Computed values

[PBEsol+D3] Al2 Sn1 Te1 (I-42d), V_{Sn} (q = 0) defect, 32-atom cell, from the pure elements (remark: doubtful: it includes the strain energy of another functional's geometry): formation energy E_f = 2.74 eV
[r²SCAN+SOC] As4 Bi1 La5 (I4/mmm) (remark: doubtful: it includes the strain energy of another functional's geometry): formation energy per atom = -1.71 eV atom⁻¹
[HSE12s] CsSnF2Br (Cm), (010) surface, 3.6 Å film: valence band maximum below the vacuum level = 6.13 eV
[PET-OMAD-S (machine-learned potential)] As1 Pd3 Se1 (C2/m) (remark: without LO-TO splitting): highest Γ-point phonon frequency = 271 cm^-1
[r²SCAN+rVV10] chalcopyrite zinc silicon diphosphide, Sb_{Zn} defect, 1 in 10: theoretical widest band gap in the vicinity of the Fermi level = 0.726 eV, theoretical electronic gap between occupied and empty levels = 0.000 eV [expt.: undoped ZnSiP2 (I-42d): band gap 2.08 eV (300 K, pseudodirect, reflectance spectra)]
[RS-DDH] Cu3VS2Te2 (Cmm2): theoretical widest band gap in the vicinity of the Fermi level = 1.247 eV, theoretical electronic gap between occupied and empty levels = 1.247 eV
[r²SCAN+rVV10] Ca4 Se1 Te3 (Cmmm): formation energy per atom = -2.01 eV atom⁻¹
[HSE12s] CdGaSbTe (R3m): theoretical direct band gap = 0.651 eV
[SOGGA] At1 Co1 O6 Pb1 (P312), (11-20) slab, 5.2 Å film: E_vac − E_CBM = 5.30 eV
[LDA] HfNb2B4 (Immm), (100) surface, 7.9 Å film (remark: doubtful: it includes the strain energy of another functional's geometry): surface energy per unit area = 3.83 J/m^2
[PBEsol] Al1 Ta2 (I4/mcm), (101) slab, 17.8 Å film: work function φ = 4.24 eV
[PBEsol] Ba5SSe4 (Immm): atomic volume = 34.4 Å³/atom
[r2SCAN] Al1 Nb1 Ru2 (Fm-3m), Bi_{Nb} defect, 12.5% Bi: electronic density of states near the Fermi level (within about 0.4 eV) = 0.066 states/eV per atom
[LDA] Al1 Mo1 (Fd-3m), (110) slab, 6.5 Å film: theoretical band gap = 0.00 eV
[r2SCAN] HfNi2Si2 (I4/mmm): a-axis length = 3.723 angstrom, cell length c = 9.626 angstrom
[r²SCAN+SOC] Mo2 Nb2 P7 Ta3 (P3m1), Zr_{Nb} defect (site 2 of 2), 1 in 6: electronic density of states near the Fermi level (within about 0.4 eV) = 0.327 states/eV per atom
[HLE16] Mo3 S4 Se4 W1 (Imm2): theoretical widest band gap in the vicinity of the Fermi level = 1.110 eV, theoretical electronic gap between occupied and empty levels = 1.110 eV
[HSE06] Nb1 O5 V1 (C2), v_{O} (q = 0) defect (site 1 of 6), 28-atom cell, from the pure elements (remark: doubtful: it includes the strain energy of another functional's geometry): formation energy E_f = 5.14 eV
[optB86b-vdW] Li3 Lu3 S1 Se5 (Cm) (remark: doubtful: it includes the strain energy of another functional's geometry): formation energy per atom = -1.75 eV atom⁻¹
[MACE-MPA-0 (machine-learned potential)] Ge2 Pd5 Y2 (P4/mmm): formation energy per atom = -0.85 eV atom⁻¹
[PBEsol+SOC] As1 Fe3 (P63/mmc), (10-10) slab, 8.7 Å film: electronic density of states near the Fermi level (within about 0.2 eV) = 0.756 states/eV per atom, largest single-site spin moment (m_max) = 2.483 μB, magnitude of the largest atomic orbital magnetic moment = 0.060 μB
[r2SCAN] monoclinic aluminum orthoniobate, Sn_{Nb} defect, 16.7% Sn: a-axis length = 12.15 angstrom, lattice constant b = 3.778 angstrom, cell length c = 6.500 angstrom, mean dopant-site bond length (CN = 6) = 2.052 angstrom, change in average atomic volume = 0.938 %
[PBEsol] Al2 K2 S1 Se1 Te2 (C2): static dielectric constant = 9.1
[LDA] Ca4 Ir1 Zn1 (C2/c), (001) slab, 5.5 Å film: surface energy per unit area = 0.74 J/m^2
[SCAN+rVV10] Ga1 Ge1 Pt1 (F-43m), Ge_{Pt} (q = 0) defect, 24-atom cell, from the pure elements (remark: doubtful: it includes the strain energy of another functional's geometry): formation energy E_f = 2.25 eV
[r2SCAN] Ga1 N2 Si1 V4 (P-6m2), Mn_{V} defect (site 1 of 2), 1 in 16 (remark: doubtful: two programs disagree under PBEsol): total spin magnetic moment of the cell = 1.397 μB, largest single-site spin moment (m_max) = 3.283 μB
[r2SCAN] HfGeO4 (P4/nbm), Sc substituting for Hf, 1 in 8: a-axis length = 5.113 angstrom, cell length c = 4.689 angstrom, mean dopant-site bond length (CN = 8) = 2.232 angstrom, change in average atomic volume = 0.259 %
[r2SCAN] In1 Pd2 Sr1 (P63/mmc), V_{Sr} (q = 0) defect, 32-atom cell, from the pure elements (remark: doubtful): formation energy E_f = 3.52 eV
[optB86b-vdW] CaS2C2O6F6 (R-3), sheet, 2 layers: valence band maximum below the vacuum level = 8.14 eV
[LDA] Y3ScAl4O12 (Pm) (remark: doubtful: it includes the strain energy of another functional's geometry): ΔE_mix vs. Pnma ScAlO3 and Pnma YAlO3 = 12.45 meV/atom
[HISS+SOC] CaBiBS4 (P-1), neutral Ca interstitial, 28-atom cell: theoretical widest band gap in the vicinity of the Fermi level = 1.882 eV, theoretical electronic gap between occupied and empty levels = 1.882 eV
[r²SCAN+rVV10] Ge1 Ni5 (C2/m), (100) slab, 14.7 Å film: net magnetization = 0.37 μB per atom